* orthorhombic BaSi₄O₉ in Pbcm: r2SCAN theoretical density 3.15 g/cc, energy relative to competing phases 18 meV atom⁻¹, cohesive energy per atom 6.40 eV per atom